With r2SCAN, we obtain for Li2GeSiS4 [Fmm2] a directional harmonic mean hole mass ⟨1/mh*⟩⁻¹ of 0.383 m_0.
With TASK, we obtain for KLiCdTe2 [I-4m2] a directional harmonic mean hole mass ⟨1/mh*⟩⁻¹ of 0.534 m_0.